{"compound": "tetragonal molybdenum disilicide", "system": "(110) surface, sites: 1", "method": "RPA, on RPBE's structures", "adsorption energy of C in the RPA [eV]": 1.46, "adsorption energy of O in the RPA [eV]": -0.88, "adsorption energy of C less that of O in the RPA [eV]": 2.35}